Q: What does DD-RSH-CAM give for interstitial argon (Ar_i) in monoclinic As2Se3 in P2_1/c, no. 14 (remark: the carriers may be the host's own; a lower state may be missing; the guest may have taken a host atom's site; this method missed its lab check)?
A: The transition level above valence band (+2/0) is 0.43 eV and the transition level below conduction band (+2/0) is 1.73 eV.

Q: What does r2SCAN with HSE06 band edges + a polaron self-interaction correction give for gold incorporated on the zirconium sublattice (Au_Zr) in Pb2ZrTiO6 in R3m, no. 160 (remark: spin-orbit coupling matters here, and is left out; less sure for a partly filled d or f shell; the host's gap is unsure)?
A: The transition level above valence band (+1/-2) is 1.26 eV, the transition level below conduction band (+1/-2) is 2.62 eV, the transition level above valence band (-2/-3) is 1.31 eV and the transition level below conduction band (-2/-3) is 2.57 eV.

Task: estimate the HSE06 hybrid DFT result for magnesium incorporated on the molybdenum sublattice (Mg_Mo) in rhombohedral MoS2 (remark: a lower state may be missing).
Answer: transition level above valence band (0/-1) 0.11 eV

Q: What does r2SCAN with HSE06 band edges give for H on Se's site in MgZn3Se4 in P-43m (an ordered alloy) (remark: the host's gap may be too narrow; this method missed its lab check)?
A: The transition level above valence band (+1/-1) is 2.15 eV and the transition level below conduction band (+1/-1) is 0.48 eV.

Task: estimate the DD-r2SCAN result for a pair made of niobium incorporated on the hafnium sublattice and lanthanum incorporated on the hafnium sublattice (Nb_Hf–La_Hf) in monoclinic HfO2 (ground-state structure at each charge state q) (remark: its two charges lie on unlike sites or axes; not checked against measurements).
Answer: transition level above valence band (0/-1) 4.40 eV, pressure coefficient of the transition level's height above the valence band (0/-1) 16 meV/GPa and pressure coefficient of the transition level's depth below the conduction band (0/-1) -8 meV/GPa

Q: What does r2SCAN+rVV10 with HSE06 band edges give for interstitial Mo in Al2SbAs in P-4m2 (an ordered alloy) (remark: a lower state may be missing; spin-orbit coupling matters here, and is left out; less sure for a partly filled d or f shell; a charge may not be stable)?
A: The transition level above valence band (+2/+1) is 0.23 eV and the transition level below conduction band (+2/+1) is 1.10 eV.

Task: estimate the r2SCAN meta-GGA result for a pair made of interstitial oxygen and a germanium vacancy (O_i–V_Ge) in Ge (spin-polarized, total moment 1 μB at charge state -1 and 0 μB at charge state -2) (remark: this method missed its lab check).
Answer: transition level above valence band (-1/-2) 0.42 eV and transition level below conduction band (-1/-2) 0.02 eV

Q: What does r2SCAN meta-GGA give for a pair made of yttrium incorporated on the aluminum sublattice and fluorine incorporated on the oxygen sublattice (Y_Al–F_O) in sapphire (Al2O3) (ground-state structure at each charge state q) (remark: its two charges lie on unlike sites or axes; not checked against measurements)?
A: The transition level above valence band (+1/-1) is 6.23 eV, the pressure coefficient of the transition level's height above the valence band (+1/-1) is 14 meV/GPa and the pressure coefficient of the transition level's depth below the conduction band (+1/-1) is 36 meV/GPa.

Task: estimate the DD-RSH-CAM result for interstitial chromium (Cr_i) in rhombohedral BaTiO3 in R3m, no. 160 (remark: a lower state may be missing; less sure for a partly filled d or f shell; this method missed its lab check).
Answer: transition level above valence band (+2/0) 4.04 eV and transition level below conduction band (+2/0) 1.15 eV

Task: estimate the HSEsol result for a pair made of zinc incorporated on the copper sublattice and zinc incorporated on the copper sublattice (Zn_Cu–Zn_Cu) in Cu2O in Pn-3m, no. 224 (ground-state structure at each charge state q) (remark: not checked against measurements).
Answer: transition level above valence band (+1/0) 0.79 eV, pressure coefficient of the transition level's height above the valence band (+1/0) -6 meV/GPa and pressure coefficient of the transition level's depth below the conduction band (+1/0) 29 meV/GPa

Q: What does PBEsol on r2SCAN geometries give for interstitially incorporated Fe in amorphous Si3N4 (mean over the most stable site of each cell) (remark: not checked against measurements; a learned potential made the glass; the guest binds to a flaw of the glass in some cells)?
A: The transition level above valence band (+2/+1) is 0.90 eV.

Q: What does r2SCAN meta-GGA give for Ti interstitial in hydrogenated amorphous silicon carbonitride (a-SiCN:H, 39 at.% H) (mean over the most stable site of each cell) (remark: not checked against measurements; the glass is a bond-switching model; inside a band)?
A: The transition level above valence band (+3/+2) is -0.47 eV.

Task: estimate the HSE06 hybrid DFT result for P_Cl in freestanding 1L ZrNCl (β phase) (remark: such values missed their lab check).
Answer: transition level above valence band (0/-1) 2.49 eV, transition level below conduction band (0/-1) 0.41 eV, transition level relative to the vacuum level (0/-1) -4.94 eV, transition level above valence band (-1/-2) 2.91 eV, transition level below conduction band (-1/-2) -0.02 eV and transition level relative to the vacuum level (-1/-2) -4.51 eV

Task: estimate the HSE06 hybrid DFT result for a pair made of interstitial hydrogen and aluminum incorporated on the silicon sublattice (H_i–Al_Si) in alpha-quartz SiO2 in P3_221, no. 154 (spin-polarized, total moment 0 μB at charge state 0 and 1 μB at charge state -1) (remark: one charge is never the lowest (negative U)).
Answer: transition level above valence band (0/-1) 7.28 eV and transition level below conduction band (0/-1) 0.54 eV

Task: estimate the HSE06 hybrid DFT result for a pair made of interstitial fluorine and sulfur incorporated on the carbon sublattice (F_i–S_C) in 4H-SiC (ground-state structure at each charge state q) (remark: not checked against measurements).
Answer: transition level above valence band (+1/0) 2.79 eV, pressure coefficient of the transition level's height above the valence band (+1/0) 2 meV/GPa and pressure coefficient of the transition level's depth below the conduction band (+1/0) 0 meV/GPa

Task: estimate the DD-r2SCAN result for a pair made of zinc incorporated on the gallium sublattice and chlorine incorporated on the oxygen sublattice (Zn_Ga–Cl_O) in monoclinic Ga2O3 (ground-state structure at each charge state q) (remark: not checked against measurements).
Answer: transition level above valence band (+1/0) 1.20 eV, pressure coefficient of the transition level's height above the valence band (+1/0) -12 meV/GPa and pressure coefficient of the transition level's depth below the conduction band (+1/0) 57 meV/GPa

Task: estimate the HSE06 hybrid DFT result for Bi on Si's site next to interstitial Si in diamond cubic Si in Fd-3m (in its lowest form at each charge).
Answer: transition level above valence band (+1/0) 0.61 eV, pressure coefficient of the transition level's height above the valence band (+1/0) 3 meV/GPa and pressure coefficient of the transition level's depth below the conduction band (+1/0) -21 meV/GPa

Q: What does DD-r2SCAN give for rhodium incorporated on the tin sublattice (Rh_Sn) in rutile SnO2 in P4_2/mnm, no. 136 (ground-state structure at each charge state q) (remark: not checked against measurements)?
A: The transition level above valence band (0/-1) is 2.75 eV, the pressure coefficient of the transition level's height above the valence band (0/-1) is 19 meV/GPa and the pressure coefficient of the transition level's depth below the conduction band (0/-1) is 35 meV/GPa.

Task: estimate the HSE06 hybrid DFT result for a pair made of interstitial oxygen and tungsten incorporated on the indium sublattice (O_i–W_In) in c-In2O3 (ground-state structure at each charge state q) (remark: not checked against measurements).
Answer: transition level above valence band (+3/+1) 1.11 eV

Task: estimate the r2SCAN with HSE06 band edges result for interstitial silicon (Si_i) in normal spinel MgAl2O4 (remark: a lower state may be missing; a charge may not be stable; the host's gap may be too narrow).
Answer: transition level above valence band (0/-1) 6.13 eV, transition level below conduction band (0/-1) 1.05 eV, transition level above valence band (-1/-2) 6.32 eV and transition level below conduction band (-1/-2) 0.86 eV

Q: What does HSE06 hybrid DFT give for interstitial Ta in Al7BN8 in Cm (an ordered alloy) (remark: a lower state may be missing; the guest may have taken a host atom's site; spin-orbit coupling matters here, and is left out; less sure for a partly filled d or f shell; the host's gap may be too narrow; this method missed its lab check)?
A: The transition level above valence band (+3/+2) is 2.57 eV, the transition level below conduction band (+3/+2) is 2.47 eV, the transition level above valence band (+2/0) is 2.92 eV and the transition level below conduction band (+2/0) is 2.12 eV.

Q: What does HSE06 hybrid DFT give for palladium incorporated on the magnesium sublattice (Pd_Mg) in MgO (spin-polarized, total moment 2 μB at charge state 0 and 1 μB at charge state -1)?
A: The transition level above valence band (0/-1) is 4.25 eV and the transition level below conduction band (0/-1) is 2.29 eV.

Task: estimate the dielectric-dependent range-separated hybrid r2SCAN result for CO-for-S substitution in a free-standing octahedral (1T) SnS2 monolayer (remark: the defect holds the carrier little better than the perfect sheet does; the same atoms are lower as another defect; a charge is only barely stable; such values missed their lab check).
Answer: transition level above valence band (+2/+1) 0.65 eV, transition level below conduction band (+2/+1) 2.93 eV and transition level relative to the vacuum level (+2/+1) -7.38 eV

Task: estimate the HSE06 hybrid DFT result for interstitial cobalt (Co_i) in ordered Hf0.5Zr0.5O2 in Cmmm, no. 65 (remark: a lower state may be missing; less sure for a partly filled d or f shell; the host's gap may be too narrow; this method missed its lab check).
Answer: transition level above valence band (+3/+2) 1.48 eV, transition level below conduction band (+3/+2) 3.88 eV, transition level above valence band (+2/+1) 3.23 eV, transition level below conduction band (+2/+1) 2.13 eV, transition level above valence band (+1/-1) 4.99 eV and transition level below conduction band (+1/-1) 0.37 eV